Compound & Space group & System & Theory & Remark & Mean transverse strain [%] \\
\hline
2H-Si & - & +1% uniaxial deformation along [1-100] & DFT-PBEsol & - & -0.195 \\
GeSi2C2Sn & P3m1 & -0.8% uniaxial strain along [11-20] & DFT-PBEsol & - & 0.189 \\
WMoN2 & No. 164 & +0.5% uniaxial deformation along [0001] & DFT-PBEsol & - & -0.141 \\
Mn3FeSi4 & R3 & +1% uniaxial strain along [0001] & DFT-PBE & - & -0.224 \\
Ge2Bi2Te5 & No. 160 & -0.5% uniaxial deformation along [1-100] & rev-vdW-DF2 & - & 0.122 \\
BaPb2Sn3O9 & No. 123 & +4.5% uniaxial deformation along [110] & DFT-PBEsol & - & -1.086 \\
Zn5S2Se2Te & No. 119 & +3% uniaxial deformation along [001] & DFT-PBEsol & - & -1.057 \\
Na3Li2F5 & No. 166 & +3% uniaxial deformation along [0001] & DFT-PBEsol & - & -0.683 \\
K2TaNbO6 & No. 123 & +2.4% uniaxial deformation along [001] & DFT-PBE & - & -0.362 \\
ZrTi2N3 & No. 164 & +1.5% uniaxial deformation along [0001] & DFT-PBE & - & -0.435 \\
Cd3Be3S5Se & P3m1 & +2% uniaxial strain along [0001] & DFT (r2SCAN) & - & -0.602 \\
HfNbO4 & No. 115 & +1% uniaxial deformation along [001] & DFT-PBEsol & - & -0.095 \\
Co6TiSiGe5 & No. 183 & +0.75% uniaxial deformation along [0001] & DFT-PBEsol & - & -0.216 \\
TaVN2 & P-6 & -0.75% uniaxial strain along [1-100] & DFT-PBE & - & 0.198 \\
Mn2STe & No. 6 & -0.75% uniaxial deformation along [100] & DFT-PBEsol & - & 0.116 \\
Sn3SiO8 & No. 148 & +1% uniaxial deformation along [11-20] & DFT (r2SCAN) & - & -0.268 \\
Cu2In2Se3S & C2 & +0.8% uniaxial strain along [010] & DFT-PBE & doubtful & -0.274 \\
VSnS3Se & No. 156 & -1.2% uniaxial deformation along [1-100] & PBE+D3(BJ) & - & 0.377 \\
AuAg3In4 & P3m1 & +1.6% uniaxial strain along [0001] & DFT-PBEsol & - & -0.734 \\
PbCdSSe & No. 160 & +2% uniaxial deformation along [0001] & DFT-PBEsol & - & -0.691 \\
Fe3Co3Mg2C2 & P4mm & +0.5% uniaxial strain along [110] & DFT-PBEsol & - & -0.140 \\
MgZn3S3Te & No. 156 & +3% uniaxial deformation along [11-20] & DFT-PBEsol & - & -0.926 \\
ZrVN2 & No. 123 & +0.75% uniaxial deformation along [110] & DFT-PBEsol & - & -0.122 \\
TaW2N3 & No. 187 & +2% uniaxial deformation along [0001] & DFT-PBEsol & - & -0.511 \\
CoAg3Cu2Sn6 & No. 164 & +1% uniaxial deformation along [11-20] & DFT-PBEsol & - & -0.404 \\
WIrO6 & No. 123 & -2.4% uniaxial deformation along [001] & DFT (r2SCAN) & - & 0.213 \\
Ti2Ga2SnGe & No. 99 & -1% uniaxial deformation along [110] & DFT-PBEsol & - & 0.162 \\
VTiCN & P4/mmm & -2% uniaxial strain along [001] & DFT-PBEsol & - & 0.410 \\
MgCdS2 & P3m1 & +1% uniaxial strain along [1-100] & DFT-PBE & - & -0.344 \\
ZrCl3 & No. 193 & -0.75% uniaxial deformation along [1-100] & PBE+D3(BJ) & - & 0.110 \\
alpha-Zr & P63/mmc & -0.5% uniaxial strain along [0001] & DFT-PBE & - & 0.166 \\
CoNi2Cu & R3m & -2.4% uniaxial strain along [11-20] & DFT-PBE & - & 0.686 \\